DFT results

Compound & Symmetry & Case & Functional & Remark & Result \\
\hline
4H-carborundum & - & Pd interstitial & HSE & a lower state may be missing; less sure for a partly filled d or f shell; the host's gap may be too narrow; this method missed its lab check & (0/+1) donor level above the valence band 0.92 eV; (0/+1) donor level below the conduction band 2.22 eV \\
chlorine adatom on free-standing single-layer 1T-HfSe$_{2}$ & - & - & r²SCAN+rVV10+SOC & depends on the cell's size; one charge is never the lowest in HSE06 (negative U); such values missed their lab check & (0/+1) donor level above the valence band -0.37 eV; (0/+1) donor level below the conduction band 1.15 eV; (+1/0) charge transition level relative to the vacuum level -6.09 eV \\
V_Sn in free-standing phosphorene-like (puckered) monolayer SnS & - & - & dielectric-dependent range-separated hybrid r²SCAN & an unsure charge correction; such values missed their lab check & (0/+2) transition level above the valence band 0.53 eV; (0/+2) transition level below the conduction band 2.56 eV; (+2/0) charge transition level relative to the vacuum level -5.15 eV \\
substitutional Sn on the Se site in a freestanding puckered SnSe monolayer & - & - & dielectric-dependent range-separated hybrid r²SCAN & one charge is never the lowest in HSE06 (negative U); a charge is only barely stable; such values missed their lab check & (0/+1) donor level above the valence band 0.59 eV; (0/+1) donor level below the conduction band 1.60 eV; (+1/0) charge transition level relative to the vacuum level -4.49 eV \\
bixbyite diindium trioxide & No. 206 & Ru interstitial & r²SCAN with HSE06 band edges & a lower state may be missing; less sure for a partly filled d or f shell; an unsure finite-size correction; the host's gap may be too narrow & (+3/+4) transition level above the valence band 0.94 eV; (+3/+4) transition level below the conduction band 1.67 eV; (+2/+3) triple donor level above the valence band 1.52 eV; (+2/+3) triple donor level below the conduction band 1.08 eV \\
additional Co atom in F-doped silica glass (SiOF) with 7% F & - & energetically preferred site of each cell, arithmetic mean over cells & r²SCAN & not checked against measurements; the glass is a bond-switching model & (+1/+2) double donor level above the valence band 1.78 eV; (0/+1) donor level above the valence band 4.33 eV; (−1/0) acceptor level above the valence band 4.68 eV \\
cubic gallium monophosphide & - & vacancy on the Ga sublattice next to a H interstitial, lowest-energy structure taken separately for each charge & r²SCAN & not checked against measurements & (−2/−1) double acceptor level above the valence band 0.59 eV; d(E$_{T}$ − E$_{V}$)/dp, -1/-2 level -9 meV/GPa; pressure coefficient of the energy separation from the (-1/-2) level up to the CBM -10 meV/GPa \\
Co-for-Mo substitution in a freestanding 2H-phase MoTe$_{2}$ monolayer & - & - & r²SCAN+rVV10+SOC & such values missed their lab check & (+1/+2) double donor level above the valence band -0.62 eV; (+1/+2) double donor level below the conduction band 1.65 eV; (+2/+1) charge transition level relative to the vacuum level -5.56 eV; (0/+1) donor level above the valence band 0.10 eV; (0/+1) donor level below the conduction band 0.94 eV; (+1/0) charge transition level relative to the vacuum level -4.85 eV \\
HfO2 & Pca21 & Se on O's site, on the 4a site with 3 Hf + 1 O neighbours at a mean 2.21 Å & DD-RSH-CAM & - & (+2/+4) transition level above the valence band 2.04 eV; (+2/+4) transition level below the conduction band 5.06 eV; (0/+2) transition level above the valence band 2.74 eV; (0/+2) transition level below the conduction band 4.36 eV \\
N on O's site in amorphous In-Ga-Zn oxide (In:Ga:Zn = 2:3:1) & - & at an O site originally bonded to Ga at 1.88 Å, Ga at 2.02 Å, Zn at 2.12 Å, In at 2.22 Å & r²SCAN & a learned potential made the glass; not checked against measurements, and a related check on crystals missed; one site in one model & (−1/+1) transition level above the valence band 0.46 eV \\
a vacancy of S beside a vacancy of S in the same plane in free-standing monolayer MoSSe (Janus 2H) & - & - & dielectric-dependent range-separated hybrid r²SCAN & the same atoms are lower as another defect; such values missed their lab check & (0/+1) donor level above the valence band 0.33 eV; (0/+1) donor level below the conduction band 2.27 eV; (+1/0) charge transition level relative to the vacuum level -6.01 eV; (−1/0) acceptor level above the valence band 1.87 eV; (−1/0) acceptor level below the conduction band 0.72 eV; (0/-1) charge transition level relative to the vacuum level -4.46 eV \\
cubic carbon (C) & No. 227 & Sc at a substitutional site & DD-RSH-CAM & less sure for a partly filled d or f shell; a charge may not be stable; this method missed its lab check & (+1/+2) double donor level above the valence band 0.05 eV; (+1/+2) double donor level below the conduction band 5.51 eV \\
tetragonal lead(II) titanate & No. 99 & Al substituting for Pb & HSE & the host's gap is unsure; not checked against measurements & (0/+1) donor level above the valence band 2.79 eV; (0/+1) donor level below the conduction band 0.35 eV \\
B-for-S substitution in a freestanding 2H-phase MoS$_{2}$ monolayer & - & - & HSE & such values missed their lab check & (0/+1) donor level above the valence band -0.09 eV; (0/+1) donor level below the conduction band 2.31 eV; (+1/0) charge transition level relative to the vacuum level -6.47 eV; (−1/0) acceptor level above the valence band 0.87 eV; (−1/0) acceptor level below the conduction band 1.35 eV; (0/-1) charge transition level relative to the vacuum level -5.50 eV \\
Ru interstitial in a-Zn$_{2}$SiO$_{4}$ & - & energetically preferred site of each cell, arithmetic mean over cells & DD-PBE0 on r²SCAN geometries & not checked against measurements; a learned potential made the glass; charge or spin leaves the guest in some cells; an electronic state is unsure & (−1/0) acceptor level above the valence band 5.24 eV \\
zinc-blende indium monophosphide & - & O substituting for P next to a vacancy on the In sublattice, lowest-energy structure taken separately for each charge & r²SCAN & - & (−2/−1) double acceptor level above the valence band 0.46 eV; d(E$_{T}$ − E$_{V}$)/dp, -1/-2 level -23 meV/GPa; pressure coefficient of the energy separation from the (-1/-2) level up to the CBM 109 meV/GPa \\